| Formula | Symmetry | System | Theory | Remark | Result | expt. |
|---|---|---|---|---|---|---|
| Fe2Ni3Cu intermetallic | No. 123 | - | PET-OMat-S (machine-learned potential) | - | average volume per atom 11 Å3/atom | - |
| paramontroseite VO2 | Pnma | H substituting for O (site 1 of 2), 1 in 16 | MS-B86bl | doubtful: it includes the strain energy of another functional's geometry | substitution energy 3.4 eV | - |
| TiSbP3 | No. 6 | - | PBEsol | - | average volume per atom 18 Å3/atom | - |
| W2HfTiSi2Ge6 | No. 5 | - | PBEsol | - | optical reflectivity at a wavelength of 589 nm 52.13 %; real refractive index (589 nm) 4.201; extinction coefficient at 589 nm 2.838; real refractive index (193 nm) 1.700; extinction coefficient at 193 nm 3.405 | - |
| AuSn intermetallic | - | (110)-oriented slab, ~15 Å thick | LDA | - | workfunction 4.6 eV | - |
| titanium molybdenum sulfide (Ti2Mo3S10) | No. 8 | two-dimensional structure, layer number N = 1 | rev-vdW-DF2 | doubtful: it includes the strain energy of another functional's geometry | formation energy per atom -1.1 eV per atom | - |
| calcium metasilicate | No. 63 | - | rigid-ion Morse (force field) | - | Voigt–Reuss–Hill shear modulus 114.0 GPa; Young's modulus (Voigt–Reuss–Hill average) 289.8 GPa; Poisson's ratio from the Hill-averaged bulk and shear moduli 0.271; aggregate compressional wave velocity VP 9.633 km s⁻¹; isotropic aggregate VS 5.402 km s⁻¹; Debye temperature from elastic constants 834.4 K | CaSiO3 (wollastonite, P-1): longitudinal speed of sound 7.48 km/s, transverse speed of sound 4.26 km/s, Debye temperature 594 K (from elastic constants) |
| Ga6P2As3Sb | No. 25 | neutral phosphorus self-interstitial, 24-atom cell, μi = μi(pure element) | MACE-MPA-0+D3(BJ) (machine-learned potential) | - | formation enthalpy 2.2 eV | - |
| Ba2Cd intermetallic | No. 139 | (110) surface plane, 11.9 Å thick film | r²SCAN+SOC | - | calculated band gap 0.0 eV | - |
| niobium platinum boride (NbPtB) | No. 63 | neutral oxygen in an interstitial position, supercell size: 30 atoms | r²SCAN+rVV10 | - | N(E) within ~0.4 eV of EF 0.354 states/eV per atom | - |
| ZnMnSiO5 | No. 2 | neutral vacancy on the silicon sublattice, supercell size: 32 atoms | PBEsol+DMFT | not the ground state | largest lasting magnetic moment of any d shell in the paramagnetic regime 2.613 Bohr magnetons; max. instantaneous d moment 2.916 Bohr magnetons | - |
| GeSi7 | No. 13 | - | r2SCAN | - | calculated maximum gap around the Fermi energy 0.756 eV; calculated energy gap between occupied and unoccupied states 0.756 eV | - |
| Li4SeO5 | C2/c | (001) surface, 11.6 Å film | PBEsol | - | VBM depth below vacuum 5.4 eV | - |
| Hf2Au2In intermetallic | No. 136 | (100) surface plane, 11.2 Å thick film | HISS | - | workfunction 4.4 eV | - |
| Mo2Se3Te | - | two-dimensional structure | HSEsol | - | calculated maximum gap around the Fermi energy 1.793 eV; calculated energy gap between occupied and unoccupied states 1.793 eV | - |
| HfTi3Mo4C8 | P2/m | neutral C vacancy (site 3 of 3), 32-atom cell | r2SCAN | - | mean radial displacement of the defect's first coordination shell (positive outward) 0.144 Å; maximum displacement of a host atom from its unrelaxed position 0.166 Å | - |